Compound & Case & Functional & Length of the Rh–O bond that is cleaved in the reaction [Å] & Mayer bond order of the reaction's scissile Rh–O bond & Length of the Al–H bond that is cleaved in the reaction [Å] & Mayer bond order of the reaction's scissile Al–H bond & Rh–H distance (bond formed in the reaction) [Å] & Mayer bond order (MBO) of the Rh–H bond created during the reaction \\
\hline
product complex of the gas-phase ligand exchange Rh(hfac)(CO)2 + AlH(CH3)2 → RhH(CO)2 + Al(hfac)(CH3)2 & singlet; hfac: hexafluoroacetylacetonate & ωB97X-D3(BJ) & 3.24 & 0.00 & 1.93 & 0.28 & 1.64 & 0.64 \\